* Ag on Pd(100) (strain +2%, substrate temperature 297 K, deposition rate 0.5 ML/s): PBE barriers and bonds in kinetic Monte Carlo log10(island count per cm2) 12.93, bare area fraction of the seed at θ = 1 ML 6.88 %